Compound & System & Functional & Remark & IR band intensity per simulation cell (electric field along the surface normal) [km/mol] \\
\hline
amorphous InGaZnO4 with 6.9 OH per nm² & band of the Si-O stretch of O bonded to Ga and Si (mixed with the Ga-O stretch of O bonded to Ga and Si; one mode per cell) at the reacting site before the step O-H* + O-SiMe2(NMe2)* → (O)2SiMe2* + HNMe2 (earlier: SiMe2(NMe2)2 binds at O-H and loses NMe2 as HNMe2), 1.2 nm² cell & rev-vdW-DF2 & not checked against measurements; one small patch, and a learned potential made the glass & 53 \\
α-cristobalite SiO2(101) slab bearing 4.9 single silanols (≡Si-OH) per square nanometer of surface & band of the Ta-O stretch of OH bonded to Ta (one mode per cell) at the reacting site after the step Ta-O-H* + HfCl4 → Ta-O-HfCl3* + HCl (earlier: TaCl5 binds at O-H and loses Cl as HCl, then H2O replaces the grafted group's Cl with OH, releasing HCl (four times)), 1.6 nm² cell & r2SCAN+rVV10 & not checked against measurements; the product may have lower forms; less sure, as it couples to atoms that were held & 66 \\
2×1-reconstructed (100) face of silicon with one hydrogen atom chemisorbed on every dimer atom & band of the bend of CH bonded to two C and Hf (mixed with the C-C stretch of CH bonded to two C and Hf; the highest in wavenumber of 6 such; one mode per cell) at the reacting site after the step Si-H* + Hf(MeCp)2Me(OMe) → Si-Hf(MeCp)2(OMe)* + CH4, 1.2 nm² cell & r2SCAN+rVV10 & not checked against measurements; the product may have lower forms & 0.0 \\
NH2/NH-terminated β-Si3N4(0001) (6.0 NH2 nm⁻², 6.0 NH nm⁻²) & band of the wag of NH2 bonded to Hf and Si (one mode per cell) at the reacting site before the step N-Hf(NH2)(NEtMe)2* + NH3 → N-Hf(NH2)2(NEtMe)* + HNEtMe (earlier: Hf(NEtMe)4 binds at N-H and loses NEtMe as HNEtMe, then NH3 replaces the grafted group's NEtMe with NH2, releasing HNEtMe), 1.5 nm² cell & DFT (PBEsol) & not checked against measurements & 33 \\